| Crystal | Symmetry | System | Functional | Remark | Result |
|---|---|---|---|---|---|
| K4SnSe4 (potassium tin selenide) | Pnma, #62 | - | HSE06 | - | calculated band gap Eg 2.7 eV |
| impurity atom of zinc in the Al9Ga27N36 lattice | - | - | VASP (PBE+U) | - | log10 of the hole-capture rate coefficient -4.88 cm³/s; radiative capture coefficient Cn 0.615 10⁻¹³ cm³/s |
| Li2Tl2OBr2 | I4/mmm, #139 | - | rev-vdW-DF2 | - | atomic volume 23 Å³ per atom |
| Ba2YTaO6 | Fm-3m | (210) surface | r2SCAN | - | specific surface energy 1.3 J/m² |
| Zr4AuN2 | I4/mmm | - | r2SCAN | - | heat of formation -1.3 eV per atom |
| Li2CuI3 | Imm2 | - | r²SCAN+rVV10 | - | atomic volume 30 Å³ per atom |
| GaAlS3 (gallium aluminum sulfide) | Cc, #9 | - | r²SCAN+D4 | - | heat of formation -1.0 eV per atom |
| TiNi12Si3 | Im-3m | - | r2SCAN | - | magnetic moment 0.0 μB/atom |
| AgScSn2S6 (silver scandium tin sulfide) | R3, #146 | - | r2SCAN | - | heat of formation -0.8 eV per atom |
| ZrP2S6 | P4_2/m, #84 | - | HSE06 | - | calculated min. direct gap 2.77 eV |
| CsCl-type MgHg | - | (110) face | r2SCAN | - | specific surface energy 0.6 J/m² |
| V3ReRu4Ge2 (vanadium rhenium ruthenium germanide) | R-3m, #166 | (0001) face | RPBE | on the Ru side of (0001), nearest to V | E_ads(dissociated N2, adjacent fragments, RPBE) -0.91 eV |
| Zn4S3 (zinc sulfide) | P-43m, #215 | - | r2SCAN | - | magnetic moment 0.0 μB/atom |
| 45-nm-thick silicon film containing 1×10²¹ phosphorus atoms/cm³ on a wafer with 2×10¹⁷ boron atoms/cm³ after 0.001 seconds at 1250 °C with 2 times as many interstitials | - | - | VASP (r²SCAN) with the Fermi model | - | drive-in 12.7 nm; resistance per square 99.9 Ω/sq; profile slope at xj 0.904 nm/decade; active dopant concentration at the surface 33.8 10¹⁹ cm⁻³ |
| DyNi4P2 | P42/mnm | - | r2SCAN | - | mass per unit volume 8.59 g cm⁻³; energy relative to competing phases 7 meV per atom; electronic density of states at the Fermi level N(EF) 0.71 per eV per atom |
| BiBO3 | Pna21 | - | r2SCAN | - | mass per unit volume 7.15 g cm⁻³; energy relative to competing phases 40 meV per atom; energy of cohesion 5.34 eV per atom |
| Tl3TaS4 | I-43m | (110) surface | HSE06, with the vacuum from r²SCAN+rVV10 | - | HSE06 ionization potential of the most stable surface 5.88 eV; E_vac − EC (HSE06) 2.65 eV |
| Cs3Cd2Cl7 (cesium cadmium chloride) | I4/mmm, #139 | - | r2SCAN | - | atomic volume 32 Å³ per atom |
| VV⁰ in 3C-SiC at (+2, +2, −2)% strain | - | - | Our DFT code (PBE) | - | ZPL energy 1.205 eV; HR parameter S 0.788; permanent dipole moment change Δμz -3.00 D |
| GdGaGe (gadolinium gallium germanide) | P-6m2, #187 | - | r2SCAN | - | mass per unit volume 7.94 g cm⁻³; energy relative to competing phases 37 meV per atom; energy of cohesion 4.27 eV per atom; electronic density of states at the Fermi level N(EF) 0.24 per eV per atom |
| Rb3MoO4(OH) | C2, #5 | - | r2SCAN | - | atomic volume 19 Å³ per atom |
| Si, doped with 10^19.45 cm⁻³ Ga, grown at 900 °C | - | - | VASP (PBEsol with hybrid band edges) | - | common logarithm of the number of holes per cubic centimeter 19.45; EA − EV 0.0431 eV; chemical potential excess over saturation -0.0105 eV |
| CsAs4O6I | P6/mmm, #191 | - | HSE06 | - | calculated band gap Eg 3.5 eV |
| Pt3Al | Fm-3m | - | r2SCAN | - | atomic volume 15 Å³ per atom |